Calculated properties

Task: estimate the r²SCAN+U+rVV10 result for CrInTl2Cl6 in R-3.
Answer: Cr-site μ_spin magnitude (incl. SOC) 2.78 μ_B

Task: estimate the r²SCAN result for SnMnTi in P63/mmc.
Answer: Ti-site μ_spin magnitude (incl. SOC) 1.29 μ_B, Mn-site μ_spin magnitude (incl. SOC) 3.58 μ_B and total spin mag. moment incl. SO coupling 2.02 μB per formula unit

Q: What does r²SCAN+rVV10 give for VSeI in I-4m2?
A: The V-site μ_spin magnitude (incl. SOC) is 1.86 μ_B.

Q: What does r²SCAN give for NbPuCsO6 in Imma?
A: The Pu-site μ_spin magnitude (incl. SOC) is 1.87 μ_B.

Q: What does r²SCAN+rVV10 give for PuAgBr6 in C2/m?
A: The Ag-site μ_spin magnitude (incl. SOC) is 0.24 μ_B, the Pu-site μ_spin magnitude (incl. SOC) is 3.70 μ_B and the Br-site μ_spin magnitude (incl. SOC) is 0.11 μ_B.

Q: What does r²SCAN give for Pt3Ni in Pmmn?
A: The Ni-site μ_spin magnitude (incl. SOC) is 0.97 μ_B, the Pt-site μ_spin magnitude (incl. SOC) is 0.23 μ_B and the total spin mag. moment incl. SO coupling is 1.57 μB per formula unit.

Task: estimate the r²SCAN result for PbIrGd2 in P4/mmm.
Answer: Gd-site μ_spin magnitude (incl. SOC) 7.13 μ_B and Ir-site μ_spin magnitude (incl. SOC) 0.37 μ_B

Q: What does r²SCAN give for Ca2YNpN4 in P2/m?
A: The Np-site μ_spin magnitude (incl. SOC) is 1.76 μ_B and the total spin mag. moment incl. SO coupling is 1.90 μB per formula unit.